DFT results

r2SCAN with HSE06 band edges run on Al3 N4 Y1 (Cm, #8), C_Y center, ordered alloy (remark: a further charge may be stable; this method missed its lab check) finished: highest stable charge q = 1 e, lowest stable charge state q = -1 e
TASK run on N on O's site with added F near the interface of amorphous Al2O3 on amorphous InGaZnO4, 6.5 Å into the amorphous InGaZnO4 from interface 1 (remark: one site in one model; a metastable level in HSE06; the same calculation in HSE06 missed its lab check) finished: trap energy E_T − E_V for the -1/-2 transition, with respect to the a-InGaZnO₄ valence band = 1.03 eV
r2SCAN with HSE06 band edges run on wurtzite gallium mononitride, Moᵢ center (remark: a lower state may be missing; an unsure finite-size correction) finished: no-phonon line energy for electron trapping by the defect in charge state +3 = 1.66 eV, Franck-Condon shift d_FC for capture of an electron by a center of charge +3 = 0.58 eV, average phonon energy for electron capture in charge state +3 = 62 meV, S (Huang–Rhys, lower bound) for e⁻ capture at q = +3 = 9.4, classical barrier height E_b for radiationless electron capture at defect charge +3 = 0.50 eV, free-to-bound emission linewidth at room temperature (electron capture in charge state +3) = 0.49 eV
LC-ωPBE-D3(BJ)/SMD//B3LYP-D4 run on HBr attack on an In(OH)₂(H₂O)-OIn(OH)₂(H₂O) cluster representing In₂O₃ with In–O bond rupture in aqueous medium, pathway with the new ligand coordinating to the metal first, 3 additional explicit waters, preformed etchant complex at 1 mol/L (remark: this method missed its lab check; a structure keeps a stray imaginary mode; includes the metal's uptake of water; the metal may hold too few waters; forms with a further bridge, which can be much lower, were left out) finished: relative Gibbs energy ΔG of the intermediate (bond uncleaved, incoming non-water group bound to the metal, 25 °C, separated reactants as zero) = -114.1 kJ/mol
GGA-PBEsol run on NiAl (Pm-3m), randomly placed interstitial C atoms, 2.8 per 100 lattice sites, begun on the site that a learned potential chose (remark: the interstitials may not be on their most stable site; many interstitials left their starting site) finished: D_calc = 5.97 g cm⁻³, relative volume difference from the pristine crystal with the same number of sites (uncertain by 0.5 percentage points or more) = 2.8 %
r2SCAN+rVV10 run on chlorine atom replacing sulfur in a free-standing 1T-HfS₂ monolayer (remark: a shallow level, mostly set by the cell's size; depends on the cell's size; such values missed their lab check) finished: (+1/0) charge transition level above the VBM = 1.39 eV, (+1/0) charge transition level below the CBM = 0.23 eV, vacuum-aligned ε(+1/0) = -5.32 eV
PBE0-D3(BJ) run on gaseous Ir(acac)(CO)2, acac: acetylacetonate finished: electric dipole moment = 4.69 D, highest occupied molecular orbital (HOMO) level = -6.84 eV, calculated HOMO–LUMO separation = 5.11 eV, zero-point correction = 345.7 kJ/mol, entropy S°(T) at T = 298 K = 473 J/(mol K)
r2SCAN meta-GGA run on monoclinic ZrO2 (P21/c), interstitial H next to interstitial O, charge +1, on the O site with 3 Zr at 2.05 to 2.16 Å, atom: O with 1 H at 0.98 Å, 3 Zr at 2.20 to 2.31 Å and 2 O at 2.54 to 2.57 Å, 1.0 Å from the defect finished: ground-state partial charge on oxygen from Bader analysis = -1.35 e, change in O Bader charge relative to the perfect crystal = -0.05 e
ωB97M-V//PBE0-D3(BJ) run on gaseous Co(iPr-fmd)2, iPr-fmd: N,N'-diisopropylformamidinato finished: spin multiplicity of the ground state = 4
harmonic transition-state theory on r2SCAN+rVV10//rev-vdW-DF2 run on reaction Ru(chd)(CO)3* → Ru(cyclo[CH2CHCHCHCHCH])(CO)3* + H* on Ru(10-15), chd: 1,3-cyclohexadiene (remark: the same calculation in rev-vdW-DF2 missed its lab check on barriers; the barrier may be far too high, as the path may not begin at the reactant's lowest pose; it probably has a faster way to split) finished: log10(k_f/s⁻¹) at 200 °C = 7.2, log10(k_f/s⁻¹) at 300 °C = 8.3, log10(k_f/s⁻¹) at 400 °C = 9.2, log10 k_b (s⁻¹ per site, unit coverages) at 300 °C = -6.1, log₁₀ of the surface reaction probability per collision from the gas phase at 300 °C = 0.0
r2SCAN+rVV10 on rev-vdW-DF2 geometries run on adsorbate-free monoclinic HfO₂(001) surface, ordered monolayer of the thiol C8H18S (R-SH → RS* + H*, R = octyl, H* on a surface anion), molecular coverage 2.53 nm⁻², 2 per periodic cell (remark: not checked against measurements; includes a rearrangement of the surface) finished: reaction energy per molecule relative to the uncoated surface and gas-phase molecules (negative = favorable) = -2.43 eV
optB88-vdW//rev-vdW-DF2 run on cyclo[CH₂CHCHCHCHCH]* decomposition to C₆H₆* and adsorbed atomic hydrogen on the (111) surface of rhodium (remark: not checked against measurements) finished: energy of reaction with all species adsorbed separately = -0.53 eV